Simulation summary

ordered Hf0.5Zr0.5Se0.5S2.5 (No. 6)
functional: r2SCAN+rVV10 and r2SCAN
remark: signs depend on the cell's orientation
piezoelectric strain coefficient d11: 3.0 pC/N
piezoelectric strain coefficient d12: -0.2 pC/N
piezoelectric strain coefficient d13: -0.6 pC/N
piezoelectric strain coefficient d15: 0.1 pC/N
piezoelectric strain coefficient d24: 3.7 pC/N
piezoelectric strain coefficient d26: -0.6 pC/N

La5GaTe8 (No. 82)
functional: r2SCAN+rVV10 and r2SCAN
remark: signs depend on the cell's orientation
piezoelectric strain coefficient d14: -17.4 pC/N
piezoelectric strain coefficient d15: -21.2 pC/N
piezoelectric strain coefficient d31: -3.5 pC/N
piezoelectric strain coefficient d36: -20.4 pC/N

HfTiO4 (P1)
functional: DFT (r2SCAN)
remark: signs depend on the cell's orientation
piezoelectric strain coefficient d21: -2.2 pC/N
piezoelectric strain coefficient d22: 5.8 pC/N
piezoelectric strain coefficient d23: 1.7 pC/N
piezoelectric strain coefficient d24: 0.8 pC/N
piezoelectric strain coefficient d25: 1.4 pC/N
piezoelectric strain coefficient d26: -1.6 pC/N

YBiNi2O6 (No. 146)
functional: r2SCAN+U and HSE06
remark: signs depend on the cell's orientation
piezoelectric strain coefficient d11: -2.7 pC/N
piezoelectric strain coefficient d14: -0.6 pC/N
piezoelectric strain coefficient d15: 1.1 pC/N
piezoelectric strain coefficient d22: 1.7 pC/N
piezoelectric strain coefficient d31: 1.2 pC/N
piezoelectric strain coefficient d33: -8.9 pC/N

AgHg2BS4 (No. 31)
functional: DFT (r2SCAN)
remark: signs depend on the cell's orientation
piezoelectric strain coefficient d15: 19.4 pC/N
piezoelectric strain coefficient d24: 17.0 pC/N
piezoelectric strain coefficient d31: 4.4 pC/N
piezoelectric strain coefficient d32: 8.1 pC/N
piezoelectric strain coefficient d33: -10.8 pC/N

Ag2HgSiSeS3 (No. 8)
functional: DFT (r2SCAN)
remark: signs depend on the cell's orientation
piezoelectric strain coefficient d11: -7.7 pC/N
piezoelectric strain coefficient d12: 8.7 pC/N
piezoelectric strain coefficient d13: 3.9 pC/N
piezoelectric strain coefficient d15: 21.5 pC/N
piezoelectric strain coefficient d24: -21.8 pC/N
piezoelectric strain coefficient d26: 9.1 pC/N

Hf3GeO8 (No. 215)
functional: DFT (r2SCAN)
remark: signs depend on the cell's orientation
piezoelectric strain coefficient d14: -9.5 pC/N

V2OF5 (P1)
functional: r2SCAN+U and HSE06
remark: signs depend on the cell's orientation
piezoelectric strain coefficient d11: -0.2 pC/N
piezoelectric strain coefficient d12: -0.5 pC/N
piezoelectric strain coefficient d13: 0.8 pC/N
piezoelectric strain coefficient d14: -1.2 pC/N
piezoelectric strain coefficient d15: -0.9 pC/N
piezoelectric strain coefficient d16: -0.6 pC/N

Ag4CdGe2S7 (Cc)
functional: DFT (r2SCAN)
remark: signs depend on the cell's orientation
piezoelectric strain coefficient d31: 6.5 pC/N
piezoelectric strain coefficient d32: -3.2 pC/N
piezoelectric strain coefficient d33: -5.3 pC/N
piezoelectric strain coefficient d35: 11.9 pC/N

PdSi3P4 (I-42m)
functional: DFT (r2SCAN)
remark: signs depend on the cell's orientation
piezoelectric strain coefficient d14: 9.6 pC/N
piezoelectric strain coefficient d36: 11.3 pC/N

Zn2AlO2N (No. 36)
functional: DFT (r2SCAN)
remark: signs depend on the cell's orientation
piezoelectric strain coefficient d15: 7.8 pC/N
piezoelectric strain coefficient d24: 6.5 pC/N
piezoelectric strain coefficient d31: 3.5 pC/N
piezoelectric strain coefficient d32: 2.9 pC/N
piezoelectric strain coefficient d33: -5.2 pC/N

BaSrMgWO6 (No. 216)
functional: DFT (r2SCAN)
remark: signs depend on the cell's orientation
piezoelectric strain coefficient d14: -4.5 pC/N

Zn2InPN4 (No. 31)
functional: DFT (r2SCAN)
remark: signs depend on the cell's orientation
piezoelectric strain coefficient d15: -4.7 pC/N
piezoelectric strain coefficient d24: -6.6 pC/N
piezoelectric strain coefficient d31: -2.4 pC/N
piezoelectric strain coefficient d32: -2.0 pC/N
piezoelectric strain coefficient d33: 3.9 pC/N

CaLaCrTiO6 (Pc)
functional: r2SCAN+U and HSE06
remark: signs depend on the cell's orientation
piezoelectric strain coefficient d11: 1.6 pC/N
piezoelectric strain coefficient d12: -0.9 pC/N
piezoelectric strain coefficient d13: -0.9 pC/N
piezoelectric strain coefficient d15: -2.0 pC/N
piezoelectric strain coefficient d24: 0.9 pC/N
piezoelectric strain coefficient d26: 0.1 pC/N

YCr3(BO3)4 (No. 155)
functional: r2SCAN+U and HSE06
remark: signs depend on the cell's orientation
piezoelectric strain coefficient d11: 5.7 pC/N
piezoelectric strain coefficient d14: -12.1 pC/N

ordered CuIn0.5Al0.5Te2 (No. 121)
functional: r2SCAN+rVV10 and r2SCAN
remark: signs depend on the cell's orientation
piezoelectric strain coefficient d14: -1.2 pC/N
piezoelectric strain coefficient d36: 0.3 pC/N

InSnMoO6 (No. 102)
functional: r2SCAN+U and HSE06
remark: signs depend on the cell's orientation
piezoelectric strain coefficient d15: 1.2 pC/N
piezoelectric strain coefficient d31: 0.2 pC/N
piezoelectric strain coefficient d33: -1.0 pC/N

Hf2Ni2AlSb (No. 122)
functional: DFT (r2SCAN)
remark: signs depend on the cell's orientation
piezoelectric strain coefficient d14: -2.9 pC/N
piezoelectric strain coefficient d36: -2.6 pC/N

ordered Mg0.5Zn0.5Te (No. 115)
functional: r2SCAN+rVV10 and r2SCAN
remark: signs depend on the cell's orientation
piezoelectric strain coefficient d15: -2.8 pC/N
piezoelectric strain coefficient d31: -0.7 pC/N

La3PSe6 (No. 36)
functional: r2SCAN+rVV10 and r2SCAN
remark: signs depend on the cell's orientation
piezoelectric strain coefficient d15: -3.0 pC/N
piezoelectric strain coefficient d24: 0.6 pC/N
piezoelectric strain coefficient d31: -1.0 pC/N
piezoelectric strain coefficient d32: -2.4 pC/N
piezoelectric strain coefficient d33: 5.5 pC/N

Ni2ZrSnO6 (No. 146)
functional: r2SCAN+U and HSE06
remark: signs depend on the cell's orientation
piezoelectric strain coefficient d11: -0.9 pC/N
piezoelectric strain coefficient d14: -0.9 pC/N
piezoelectric strain coefficient d15: 5.1 pC/N
piezoelectric strain coefficient d22: 1.8 pC/N
piezoelectric strain coefficient d31: 0.7 pC/N
piezoelectric strain coefficient d33: -3.3 pC/N

YNbRh2Bi2 (Pmn21)
functional: DFT (r2SCAN)
remark: signs depend on the cell's orientation
piezoelectric strain coefficient d15: 9.8 pC/N
piezoelectric strain coefficient d24: -5.9 pC/N
piezoelectric strain coefficient d31: 4.8 pC/N
piezoelectric strain coefficient d32: -3.9 pC/N
piezoelectric strain coefficient d33: 0.7 pC/N

Sr2MgBiSb (Cmc21)
functional: r2SCAN+rVV10 and r2SCAN
remark: signs depend on the cell's orientation
piezoelectric strain coefficient d15: -0.3 pC/N
piezoelectric strain coefficient d24: -14.4 pC/N
piezoelectric strain coefficient d31: -0.4 pC/N
piezoelectric strain coefficient d32: -15.0 pC/N
piezoelectric strain coefficient d33: 20.9 pC/N

Co3FeSe4 (No. 8)
functional: r2SCAN+U and HSE06
remark: signs depend on the cell's orientation
piezoelectric strain coefficient d15: -11.9 pC/N
piezoelectric strain coefficient d24: 9.0 pC/N
piezoelectric strain coefficient d31: -3.2 pC/N
piezoelectric strain coefficient d32: 2.7 pC/N
piezoelectric strain coefficient d33: -2.6 pC/N

BaAg2TiSe3S (No. 1)
functional: r2SCAN+rVV10 and r2SCAN
remark: signs depend on the cell's orientation
piezoelectric strain coefficient d11: -0.7 pC/N
piezoelectric strain coefficient d12: -3.4 pC/N
piezoelectric strain coefficient d13: 2.4 pC/N
piezoelectric strain coefficient d14: -2.2 pC/N
piezoelectric strain coefficient d15: 6.4 pC/N
piezoelectric strain coefficient d16: -1.9 pC/N

Y3FeAlS7 (No. 173)
functional: r2SCAN and HSE06
remark: signs depend on the cell's orientation
piezoelectric strain coefficient d14: 0.3 pC/N
piezoelectric strain coefficient d15: 2.6 pC/N
piezoelectric strain coefficient d31: 2.8 pC/N
piezoelectric strain coefficient d33: -11.0 pC/N

ZnBeSe2 (No. 8)
functional: DFT (r2SCAN)
remark: signs depend on the cell's orientation
piezoelectric strain coefficient d31: 0.5 pC/N
piezoelectric strain coefficient d32: -0.3 pC/N
piezoelectric strain coefficient d33: 0.0 pC/N
piezoelectric strain coefficient d35: 0.0 pC/N

Lu2V2O7 (No. 1)
functional: r2SCAN+U and HSE06
remark: signs depend on the cell's orientation
piezoelectric strain coefficient d11: -0.5 pC/N
piezoelectric strain coefficient d12: -2.0 pC/N
piezoelectric strain coefficient d13: 3.3 pC/N
piezoelectric strain coefficient d14: -3.4 pC/N
piezoelectric strain coefficient d15: -3.6 pC/N
piezoelectric strain coefficient d16: 6.9 pC/N

Ag6TaVSe8 (P-4m2)
functional: r2SCAN+rVV10 and r2SCAN
remark: signs depend on the cell's orientation
piezoelectric strain coefficient d15: -16.6 pC/N
piezoelectric strain coefficient d31: -8.4 pC/N

InAl3Sb4 (P-43m)
functional: r2SCAN+rVV10 and r2SCAN
remark: signs depend on the cell's orientation
piezoelectric strain coefficient d14: -2.1 pC/N

ZnAl2Se3S (No. 1)
functional: DFT (r2SCAN)
remark: signs depend on the cell's orientation
piezoelectric strain coefficient d11: 0.0 pC/N
piezoelectric strain coefficient d12: 0.0 pC/N
piezoelectric strain coefficient d13: 0.0 pC/N
piezoelectric strain coefficient d14: -2.3 pC/N
piezoelectric strain coefficient d15: -0.4 pC/N
piezoelectric strain coefficient d16: 0.0 pC/N

SrLaTa2O3N3 (No. 1)
functional: DFT (r2SCAN)
remark: signs depend on the cell's orientation
piezoelectric strain coefficient d31: -8.5 pC/N
piezoelectric strain coefficient d32: -8.8 pC/N
piezoelectric strain coefficient d33: 43.9 pC/N
piezoelectric strain coefficient d34: 0.9 pC/N
piezoelectric strain coefficient d35: -3.1 pC/N
piezoelectric strain coefficient d36: -2.7 pC/N